crystal & space group & theory & remark & mixing energy relative to NiSi$_2$ and PdSi$_2$ in the Fm$\bar{3}$m structure [meV/atom] \\
\hline
NiPdSi4 & P4/mmm & WC & doubtful: it includes the strain energy of another functional's geometry & 14.41 \\